- tetragonal RhReZr2 (P4/mmm): DFT-r2SCAN (remark: doubtful) average electron speed at the Fermi level 4.997 10⁵ m/s
- cubic Ag3Pt (Pm-3m): SCAN average electron speed at the Fermi level 9.202 10⁵ m/s
- alpha-VIr (Cmmm), -1% uniaxial strain along [100]: SG4 average electron speed at the Fermi level 2.672 10⁵ m/s, E(ε) − E(0) 1.160 meV atom⁻¹, uniaxial stress σ (positive in tension) -2.976 GPa
- Sc2VZn (P4/mmm), on the lattice of Sc2NbZn: DFT-r2SCAN (remark: doubtful) average electron speed at the Fermi level 2.512 10⁵ m/s
- cubic Sn2Au (Fm-3m): DFT (LDA) (remark: doubtful) average electron speed at the Fermi level 9.598 10⁵ m/s
- tetragonal Sn2ScMg (P4/mmm): MS-B86bl (remark: doubtful) average electron speed at the Fermi level 6.391 10⁵ m/s
- cubic Au3Ir (Pm-3m): DFT-r2SCAN average electron speed at the Fermi level 4.121 10⁵ m/s, unscreened plasma energy averaged over polarisation directions 5.370 eV, direction-averaged ρλ 9.146 10⁻¹⁶ Ω m²
- cubic Cu3Ir (Pm-3m): WC average electron speed at the Fermi level 3.638 10⁵ m/s
- orthorhombic Al3Ni (Pmmm): DFT (LDA) (remark: doubtful) average electron speed at the Fermi level 7.492 10⁵ m/s
- tetragonal ordered ZrW0.5Mo0.5 (P4mm): r²SCAN-L (remark: doubtful) average electron speed at the Fermi level 3.497 10⁵ m/s
- NiAs-type CrTe: DFT (LDA) (remark: doubtful) average electron speed at the Fermi level 3.707 10⁵ m/s
- cubic PdRuAl2 (Fm-3m), using the Hf2RuPd cell parameters: WC (remark: doubtful) average electron speed at the Fermi level 4.218 10⁵ m/s